First-principles data

| Compound | Space group | Functional | Computed minimum direct band gap [eV] |
|---|---|---|---|
| orthorhombic Ge₂Si₃ | Imma, no. 74 | HSE | 1.001 |